At the r²SCAN+rVV10 level, a free-standing (001) film of 6 cation layers cut from polar orthorhombic (Pca21) ZrO2 (polar axis c, with 1 HF taken up on each face per 27 Å² cell, faces named by its polarization as cut) (remark: not checked against measurements; the film left that phase as it relaxed, and what it became depends on the search) shows a mean bond length in cation layer 1 (counted from the polarization's positive face) of 2.107 Å, a mean bond length in cation layer 2 (counted from the polarization's positive face) of 2.140 Å, a mean bond length in cation layer 3 (counted from the polarization's positive face) of 2.141 Å, a mean bond length in cation layer 4 (counted from the polarization's positive face) of 2.141 Å, a mean bond length in cation layer 5 (counted from the polarization's positive face) of 2.138 Å and a mean bond length in cation layer 6 (counted from the polarization's positive face) of 2.112 Å. According to r²SCAN+rVV10, a substrate-free HfO₂ film 8 cation layers thick, cut parallel to the (-101) plane of the monoclinic P21/c crystal (1 O removed per 35 Å² of each surface, with 2 F added in place of each) (remark: not checked against measurements) has a mean bond length in cation layer 1 (counted from the surface, mean of both faces) of 2.065 Å, a mean bond length in cation layer 2 (counted from the surface, mean of both faces) of 2.125 Å, a mean bond length in cation layer 3 (counted from the surface, mean of both faces) of 2.126 Å and a mean bond length in cation layer 4 (counted from the surface, mean of both faces) of 2.125 Å.